Task: estimate the r²SCAN-D4//ωB97X-D3(BJ) result for the gas-phase dissociative electron attachment e⁻ + c-C5HF7 → C5HF6 (SMILES F[C]1C(F)=CC(F)(F)C1(F)F) + F⁻ (parent molecule: 1,3,3,4,4,5,5-heptafluorocyclopentene) (remark: not checked against measurements).
Answer: thermochemical threshold energy at 0 K 0.99 eV

Task: estimate the PBEsol result for Ti at the Cu(111)/β-Si₃N₄(0001) coincidence interface (one impurity atom per 0.50 nm², near-coincidence match of 9:1 surface cells, in-plane rotation 0°, misfit accommodated by straining Si₃N₄ -0.3% and -0.3%) (remark: not checked against measurements; an idealized interface, with no sites tried inside the Si3N4).
Answer: segregation energy from a substitutional site in bulk Cu (negative if bound) (most stable site) -0.69 eV

Q: What does optB88-vdW//rev-vdW-DF2 give for the reaction acac* + O* → CH3C(O)CHC(CH2)O* + OH* on Ni(111) (acac: acetylacetonate) (remark: the same calculation in rev-vdW-DF2 missed its lab check; no saddle was found on the path)?
A: The energy of the proposed path's top above the separately adsorbed reactants is 0.96 eV.

Task: estimate the r²SCAN on r²SCAN+rVV10 geometries result for boron replacing aluminum paired with oxygen replacing nitrogen at the 180-degree domain wall on (101̄0) in wurtzite AlN (IDB*-type inversion domain wall (zigzag), defect in the +1 charge state at (0.333, 0.667, 0) and (-0.333, 0.333, 0) of the non-polar reference cell, areal defect density 1/93 Å⁻², flat-wall migration) (remark: not checked against measurements; uncorrected for its images' field, which can attract the wall).
Answer: highest overall climb for the wall to pass the defect (easier direction) 3.471 eV and highest overall climb for the wall to pass the defect (harder direction) 3.586 eV

Task: estimate the rev-vdW-DF2 result for the reaction MoCp(CO)(NO)* → MoCp(CO)* + NO* on Mo(321) (remark: this method puts whole depositions too far uphill).
Answer: reaction energy (each species adsorbed separately) -0.29 eV

Task: estimate the one-shot HSE06 on r²SCAN+rVV10 orbitals and geometries result for a free-standing (100) film of 6 cation layers cut from rutile (P42/mnm) TiO2 (at +2% biaxial strain, bare) (remark: not checked against measurements; one-shot gaps come out too wide in this compound; the k-mesh can miss a band edge).
Answer: electron affinity (mean of both faces) 4.32 eV and computed band gap (counting any surface states) 4.2 eV

Q: What does PBEsol give for interstitial H at the metastable form of the coincidence interface of C54 TiSi2(001) with N-terminated wurtzite AlN(000-1) (one solute atom per 0.79 nm², matched at 4:9 surface cells, rotated by 0.1°, AlN strained by 2.5% and 1.9%, with a the shortest axis and c the longest) (remark: the same calculation in r2SCAN missed its lab check; an idealized interface, with no sites tried inside the AlN; the clean interface may be only metastable; the conductor would break within itself first; includes a transfer of charge that parted faces wouldn't have)?
A: The Rice-Wang change in the work of separation per solute atom (negative if embrittling) (solute on the AlN fracture surface) is -2.12 eV.

Task: estimate the transition-state theory on r²SCAN+rVV10 result for the reaction O-H* + Hf(NMe2)4 → O-Hf(NMe2)3* + HNMe2 (Hf(NMe2)4 = tetrakis(dimethylamido)hafnium) at a full inhibitor layer of butylphosphonic acid (bound by BuPO3H2 + OH* → PC4H10O3* + H2O; 3.4 per nm²), less one molecule per cell, on amorphous SiO₂ surface bearing 4.1 OH groups per nm² (1.45 nm² surface unit cell, gas-phase pressure of 10 Pa) (remark: not checked against measurements; a higher saddle may lie on the way; an unconfirmed saddle; one patch of a glass that a learned potential made; the slab has a lower form; with estimated vibrations).
Answer: log10 of the prefactor of the reaction from the adsorbed state in s⁻¹ (250 °C) 13.1 and log10 of the rate constant of the reaction from the adsorbed state in s⁻¹ (250 °C) 9.1

Q: What does r2SCAN give for ruthenium hopping between interstitial positions in ZrB₂ (space group P6/mmm) (remark: not checked against measurements; may not be converged with the cell's size)?
A: The solution energy at the highest saddle (against bulk Ru) is 11.12 eV.

Task: estimate the r2SCAN result for a Ga atom (bonded to 5 O; 3.96 Å from the defect) at an O vacancy holding one H (charge -1; as H on metal; the missing O was bonded to 1 In, 1 Ga and 1 Zn; nearest metals Ga at 1.4 Å, In at 1.7 Å, Zn at 2.2 Å, Zn at 3.3 Å and In at 3.5 Å) in amorphous-phase InGaZnO₄ (remark: not checked against measurements; a learned potential made the glass; metals trap two of the electrons, and in HSE06 such forms are almost never as stable as charge +1; without the cell's charged background, about 0.2 eV higher per unit of positive charge; with the core hole its sign may differ).
Answer: initial-state Ga 1s binding-energy shift (relative to its element's mean in the defect-free film) -0.60 eV and initial-state Ga 1s binding-energy shift (relative to the same atom without the defect) 0.08 eV

Task: estimate the r²SCAN+rVV10 result for the band of the antisymmetric C-H stretch of CH3 bonded to Si (2 modes per cell) at the reacting site after the step N-H* + SiMe2(NMe2)2 → N-SiMe(NMe2)2* + CH4 on β-Si₃N₄(0001) functionalized with NH₂ at 6.0/nm² and NH at 6.0/nm² (in-plane cell area of 1.5 nm²) (remark: such values missed their lab check in r2SCAN+rVV10; the product may have lower forms).
Answer: harmonic wavenumber (intensity-weighted mean) 3084 cm-1, anharmonic wavenumber (Morse estimate) 2955 cm-1 and harmonic wavenumber with D in place of H 2278 cm-1

Task: estimate the a collision-limit estimate on ωB97M(2)//PBE0-D3(BJ) result for the gas-phase reaction SbF3 → SbF2 + F (remark: not checked against measurements).
Answer: log10 of an upper bound on the high-pressure rate constant in s⁻¹ (200 °C) -36.2, log10 of an upper bound on the high-pressure rate constant in s⁻¹ (300 °C) -26.9 and log10 of an upper bound on the high-pressure rate constant in s⁻¹ (400 °C) -20.4

Q: What does DD-PBE0 on r²SCAN geometries give for an extra Sn atom in hydrogenated amorphous silicon carbonitride (SiCN:H) with 39% H (Fermi level at mid-gap) (remark: not checked against measurements; the glass is a bond-switching model; no lower charge was tried)?
A: The most stable charge state is 0.00 e.

Task: estimate the r2SCAN result for Si in place of Co at the CoSi(001) (B20) / TiN(111) (N-terminated) coincidence interface (antisite areal density 1/1.15 nm⁻², 6:15 coincidence-site supercell, twisted by 0°, with 1.5% and -2.4% strain on TiN) (remark: this method missed its lab check; an idealized interface, with no sites tried inside the TiN; may not be fully relaxed; the host has moments that may be an artifact; the interface was relaxed in a higher electronic state).
Answer: Rice-Wang change in the work of separation per antisite atom (negative if embrittling) (antisite atom on the CoSi fracture surface) 0.57 eV and change in the work of separation per area (antisite atom on the CoSi fracture surface) 0.08 J/m²

Q: What does r²SCAN+rVV10 give for HfO₂:Ti (Pca2₁, Ti on 6.25% of cation sites) ((111) film, εxx = εyy = -2%, single SQS cell (Hf₃₀Ti₂O₆₄))?
A: The effective coordination number of Ti is 6.3, the mean bond length of Ti is 2.020 Å, the effective coordination number of Hf is 6.8, the mean bond length of Hf is 2.115 Å, the effective coordination number of O is 3.4 and the mean bond length of O is 2.106 Å.

Task: estimate the r2SCAN result for decohesion at a (111) layer of interstitial hydrogen atoms in Al (space group Fm3̄m) (hydrogen sheet concentration 3.63/nm², equivalent to 1 in every 4 primitive planar cells, neutral supercell, split at an interlayer distance of 2.30 Å).
Answer: rigid separation energy (at a rigid opening of 0.25 Å) 0.142 J/m², rigid separation energy (at a rigid opening of 0.45 Å) 0.356 J/m², rigid separation energy (at a rigid opening of 0.65 Å) 0.571 J/m², rigid separation energy (at a rigid opening of 0.9 Å) 0.798 J/m², rigid separation energy (at a rigid opening of 1.4 Å) 1.120 J/m² and rigid separation energy (at a rigid opening of 2.2 Å) 1.387 J/m²

Q: What does one-shot HSE06 on r²SCAN+rVV10 orbitals and geometries give for a vacuum-separated ZrO₂ (101) slab containing 5 cation planes and constructed from the tetragonal structure (space group P42/nmc) (orientation given for a 3.6 × 3.6 × 5.2 Å bulk cell, each surface carrying 4 adsorbed H₂O per 45 Å²) (remark: the same calculation in r2SCAN+rVV10 missed its lab check)?
A: The surface energy (mean of both faces, relative to the crystal and free H2O at 0 K) is -0.2 J/m² and the energy change from the bare film (per H2O taken up, negative if favorable) is -0.947 eV.

Task: estimate the optB88-vdW//rev-vdW-DF2 result for AlBrCl adsorbed on an aluminum-terminated γ-TiAl(110) slab (remark: the same calculation in rev-vdW-DF2 missed its lab check).
Answer: formation energy (against Al(s), HBr(g), HCl(g) and H2(g)) -3.76 eV

Task: estimate the rev-vdW-DF2 on r²SCAN+rVV10 geometries result for single Ga atom on a freestanding h-BN monolayer with a tetravacancy made by removing one boron atom and its three nearest neighbours (remark: the same calculation in r2SCAN+rVV10 missed its lab check).
Answer: binding energy (at its deepest site, against the free atom, positive if bound) 1.16 eV and energy relative to an adatom on the pristine sheet (at its deepest site) -0.86 eV

Q: What does LAK on r²SCAN geometries give for an O atom (bonded to 3 Ga; 3.91 Å from the defect) at interstitial H (charge +1; as a hydroxyl; nearest metals Ga at 2.2 Å, Ga at 2.3 Å, Ga at 2.6 Å, Ga at 2.8 Å and Ga at 3.4 Å) in amorphous Ga-Zn oxide (Ga:Zn = 2:1) (remark: such values missed their lab check; a learned potential made the glass)?
A: The quadrupole coupling C_Q of ¹⁷O is 5.64 MHz.

Q: What does ωB97M-V//ωB97X-D3(BJ) give for the gas-phase dissociative ionization e⁻ + Ru(Me-amd)2(CO)2 → Ru(Me-amd)2(CO) + CO⁺ + 2 e⁻ (Me-amd: N,N'-dimethylacetamidinato) (remark: not checked against measurements)?
A: The thermochemical threshold energy at 0 K is 15.87 eV.

Task: estimate the LAK on r²SCAN geometries result for a Zn atom (bonded to 4 O; 3.77 Å from the defect) at an O vacancy (charge 0; the missing O was bonded to 1 In and 3 Ga; nearest metals In at 1.8 Å, Ga at 2.0 Å, Ga at 2.3 Å, Ga at 2.3 Å and Zn at 3.5 Å) in amorphous 2:3:1 indium-gallium-zinc oxide (remark: such values missed their lab check; a learned potential made the glass).
Answer: quadrupole coupling C_Q of ⁶⁷Zn -27.9 MHz

Q: What does ωB97X-D3(BJ) give for gaseous GaH2(PH3)⁺ (singlet, cation of: dihydrido(phosphine)gallium)?
A: The zero-point energy is 1.116 eV and the highest harmonic wavenumber is 2561 cm-1.

Task: estimate the ωB97X-D3(BJ) result for gaseous SiMeCl (name: chloro(methyl)silicon).
Answer: Hirshfeld charge on the Si atom 0.25 e, Hirshfeld charge on the methyl ligand -0.10 e and Hirshfeld charge on the Cl atom -0.15 e

Q: What does PBE0-D3(BJ)//ωB97X-D3(BJ) give for dissociative electron attachment to gas-phase CoH(CO) yielding Co(CO)⁻ + H (remark: not checked against measurements)?
A: The thermochemical threshold energy at 0 K is 2.18 eV.

Q: What does G₀W₀@r²SCAN + r²SCAN relaxation energies give for Cl on N's site in BN (space group F-43m) (remark: an unsure finite-size correction; the host's gap may be too narrow; not converged with the cell's size; not checked against measurements)?
A: The transition level above valence band (+2/+1) is 4.98 eV.

Q: What does HSE06 on r²SCAN+rVV10 geometries give for wurtzite Al₀.₆₇Sc₀.₃₃N in which Be replaces 6.25% of the cations and 2.08% of the N sites are left vacant for charge compensation (zero external stress, single Al₂₉Sc₁₆Be₃N₄₇ SQS cell, concerted ferroelectric switching via layered hexagonal geometry) (remark: not checked against measurements)?
A: The switching barrier is 101.4 meV per formula unit.

Q: What does HSE06 give for a dangling-bond center Ga2Al≡As• near the interface between Al₂O₃ and an As-terminated GaAs(001) substrate (1.0 Å into the GaAs from interface 2, the lower As-terminated (001) face of GaAs against Al2O3, total charge 0, reaction: As• + H2O → As-OH + H) (remark: one path at one site in one model; the released atom ends up bonded, not free; an end point may not be fully relaxed; more than one step, with one saddle converged; the path dips below its start; the reactants have a lower arrangement; not checked against measurements)?
A: The forward barrier is 1.13 eV.

Task: estimate the RPBE on rescaled r²SCAN geometries result for a freestanding 1.12-nm-thick (110)-oriented thin film of W (space group Im3̄m) (5 ML thick).
Answer: density of states at the Fermi level 0.743 states/(eV atom)

Task: estimate the DD-r²SCAN result for a nitrogen interstitial defect adjacent to an oxygen interstitial defect in diamond cubic Si (space group Fd3̄m) (lowest-energy configuration for each charge state).
Answer: lowest principal value of the elastic dipole (positive if it expands the crystal) (charge +1, Fermi level at the valence band top) -4.1 eV, middle principal value of the elastic dipole (positive if it expands the crystal) (charge +1, Fermi level at the valence band top) 7.2 eV and highest principal value of the elastic dipole (positive if it expands the crystal) (charge +1, Fermi level at the valence band top) 21.1 eV

Q: What does r2SCAN give for a free-standing 1.69 nm thick (111) film of PtAl (space group P213) (24 atomic layers, unlike faces with the top one Pt-terminated and cut 0.87 Å above the next Al layer, 300 K, current along [10-1]) (remark: not checked against measurements)?
A: The ballistic conductance per width (Fermi level shifted by -0.2 eV) is 4.58 G₀/nm, the ballistic conductance per width (Fermi level shifted by -0.1 eV) is 5.17 G₀/nm, the ballistic conductance per width (Fermi level shifted by +0.1 eV) is 3.98 G₀/nm and the ballistic conductance per width (Fermi level shifted by +0.2 eV) is 3.70 G₀/nm.

Task: estimate the ωB97M-V//ωB97X-D3(BJ) result for the gas-phase dissociation CH3CO⁺ → CMe + O⁺ (parent molecule: acetyl radical) (remark: not checked against measurements).
Answer: dissociation energy at 0 K 14.67 eV